LaRhGe (P2₁/c) by DFT (r2SCAN) → volume 21.9 Å3/atom
TlAsTe2 (R3m) by r2SCAN+rVV10 → volume 30.4 Å3/atom
Li₂₄Nb₇WO₃₂ (Cm) by HSEsol → volume 9.0 Å3/atom
Hf₃B₄ (Immm) by DFT-PBEsol → volume 11.4 Å3/atom
WBe8Si7As12P4 (P1) by DFT (r2SCAN) → volume 18.6 Å3/atom
Y₃BiO₇ (Cmcm) by DFT (r2SCAN) → volume 13.8 Å3/atom
Sc₁₆In₁₅GaS₄₈ (P1) by HSE06+D3 → volume 22.2 Å3/atom
B2 PtAl (Pm-3m) by DFT (r2SCAN) → volume 14.4 Å3/atom